1. amorphous InGaZnO4 of low density (5.53 g/cm³), 24 In atoms, defect-free, quenched sample 7: r2SCAN with semicore states (remark: such values missed their lab check, which had only other elements; a learned potential made the glass) mean size of the quadrupole coupling C_Q of ¹¹⁵In (over all) 239 MHz, mean size of the quadrupole coupling C_Q of ¹¹⁵In (over the 15 bonded to 5 O) 255 MHz, mean size of the quadrupole coupling C_Q of ¹¹⁵In (over the 8 bonded to 6 O) 194 MHz